First-principles data

(001)-oriented orthorhombic Ba2MnS3 surface (space group Pnma), terminated by Ba over S, from the bulk band edges
functional: HSE06
CBM depth below vacuum: 1.6 eV

(101)-oriented chalcopyrite As2BeSi surface, terminated by half a layer of As over Be, from the bulk band edges
functional: r2SCAN
CBM depth below vacuum: 3.6 eV

Ba2Mn2As2O (space group C2/m), (111) surface, ending in Mn over Ba, from the bulk band edges
functional: HSE06
CBM depth below vacuum: 2.0 eV

(110)-oriented orthorhombic Fe2O5Sr3 surface (space group Cmmm), terminated by half a layer of Sr over O, Sr and O, from the bulk band edges
functional: r²SCAN+U
CBM depth below vacuum: 1.1 eV

(20-1)-oriented monoclinic AsSb2Se2 surface (space group C2/m), terminated by Sb over SbAsSe, from the bulk band edges
functional: HSE06
CBM depth below vacuum: 4.1 eV

Sr2Fe2OSe2F2 (space group I4/mmm), (101) surface, ending in half a plane of Fe over Se, from the bulk band edges
functional: HSE06
CBM depth below vacuum: 2.5 eV

(110)-oriented bixbyite Ho2O3 surface, terminated by HoO2 over O, 2 Ho, O, HoO2 and Ho4O6, from the bulk band edges
functional: r2SCAN
remark: 4f levels left out
CBM depth below vacuum: 0.8 eV

(100)-oriented monoclinic AgO5SnV surface (space group C2/c), terminated by O over O and AgSnVO, from the bulk band edges
functional: HSE06
CBM depth below vacuum: 4.6 eV

(10-14)-oriented rhombohedral B12BeC2 surface (space group R-3m), terminated by Be over 3 B, from the bulk band edges
functional: r2SCAN
CBM depth below vacuum: 5.0 eV

(0001)-oriented trigonal CN2O2Y2 surface (space group P-3m1), terminated by O over Y, from the bulk band edges
functional: r2SCAN
CBM depth below vacuum: 1.9 eV

(010)-oriented orthorhombic K2Na(CO3)(HCO3)·2H2O surface (space group Pnma), terminated by K over O, from the bulk band edges
functional: HSE06
CBM depth below vacuum: -0.5 eV

(0001)-oriented hexagonal CuNd3S7Sn surface (space group P6_3), terminated by half a layer of S over S, from the bulk band edges
functional: HSE06
remark: 4f levels left out
CBM depth below vacuum: 3.3 eV

Ba2Sc2O5 (space group C2/c), (110) surface, ending in half a plane of O over O and Ba, from the bulk band edges
functional: HSE06
CBM depth below vacuum: 0.9 eV

(100)-oriented ABW-type LiZnPO4·H2O surface, terminated by H (out of H2O) over OH (out of H2O), O, Zn and PO, from the bulk band edges
functional: HSE06
CBM depth below vacuum: 2.0 eV

Ca2MnHfO6 (space group P21/c), (10-1) surface, ending in O over O and O, from the bulk band edges
functional: HSE06
CBM depth below vacuum: 3.5 eV

(101)-oriented tetragonal Ba2CuO6W surface (space group I4/mmm), terminated by half a layer of Cu over BaO2, from the bulk band edges
functional: r2SCAN
CBM depth below vacuum: 3.2 eV

(110)-oriented tetragonal BeTe4Zn3 surface (space group I-42m), terminated by Te over 2 Zn, from the bulk band edges
functional: HSE06
CBM depth below vacuum: 2.8 eV

(210)-oriented cubic ordered Ga0.75Al0.25Sb surface (space group P-43m), terminated by half a layer of Sb over GaAl, from the bulk band edges
functional: r²SCAN+rVV10
CBM depth below vacuum: 3.9 eV

(110)-oriented tetragonal MnSe4Zn3 surface (space group I-42m), terminated by Zn2Se2 over ZnMnSe2, from the bulk band edges
functional: HSE06
CBM depth below vacuum: 3.8 eV

(100)-oriented tetragonal BiIn2Te4 surface (space group P4/nnc), terminated by Te over Te and BiIn2, from the bulk band edges
functional: HSE06
CBM depth below vacuum: 4.3 eV

(0001)-oriented hexagonal AlK6Na3Sb4 surface (space group P6_3/mmc), terminated by half a layer of K over Sb, from the bulk band edges
functional: HSE06
CBM depth below vacuum: 1.4 eV

(100)-oriented orthorhombic ordered Hg0.5Cd0.5S surface (space group Pmn2_1), terminated by HgCdS2 over HgCdS2, from the bulk band edges
functional: HSE06
CBM depth below vacuum: 4.9 eV

(001)-oriented monoclinic B4Dy4F2O11 surface (space group C2/c), terminated by B over O and O, from the bulk band edges
functional: HSE06
remark: 4f levels left out
CBM depth below vacuum: 0.6 eV

(101)-oriented orthorhombic AlCuF6K surface (space group Pnma), terminated by F over Cu and K, from the bulk band edges
functional: r2SCAN
CBM depth below vacuum: 5.0 eV

AgNiF3 (space group Cmcm), (130) surface, ending in Ag over F, from the bulk band edges
functional: r²SCAN+U
CBM depth below vacuum: 3.9 eV

C26H36Cd2N2S6 (space group P-1), (001) surface, ending in H over CH4 (out of CdCH6), C (out of CS) and CNH2, from the bulk band edges
functional: HSE06
CBM depth below vacuum: 0.7 eV

(112)-oriented tetragonal Br2Cu3O4Sr2 surface (space group I4/mmm), terminated by Cu2O2 over Sr, from the bulk band edges
functional: HSE06
CBM depth below vacuum: 2.6 eV

(110)-oriented monoclinic BiO4Ru surface (space group C2/c), terminated by O over Ru, from the bulk band edges
functional: HSE06
CBM depth below vacuum: 5.6 eV

KSb4F13 (space group I-4), (110) surface, ending in half a plane of K over F, from the bulk band edges
functional: HSE06
CBM depth below vacuum: 2.1 eV

(110)-oriented tetragonal AlN surface (space group P4_2/mnm), terminated by half a layer of Al2N2 over AlN, from the bulk band edges
functional: HSE06
CBM depth below vacuum: 1.4 eV
experiment: AlN (wurtzite, P63mc): electron affinity = 1.9 eV (298 K)

(001)-oriented orthorhombic CaCu2O4 surface (space group Pmna), terminated by half a layer of O over Cu, from the bulk band edges
functional: r2SCAN
CBM depth below vacuum: 6.0 eV

(110)-oriented orthorhombic Ba2O3Pd surface (space group Immm), terminated by Ba2PdO2 over O, from the bulk band edges
functional: HSE06
CBM depth below vacuum: 1.5 eV